First-principles data

## trigonal CdHg2Zn3S6 (P3m1, No. 156)
DD-PBE0 results
calculated widest band gap in the vicinity of the Fermi level: 1.387 eV
calculated E_LUMO − E_HOMO: 1.387 eV

## trigonal Sc3Ni8In (P3m1, No. 156)
r2SCAN+rVV10 results
near-Fermi-level density of states (DOS, window half-width ≈ 0.4 eV): 0.797 states/eV per atom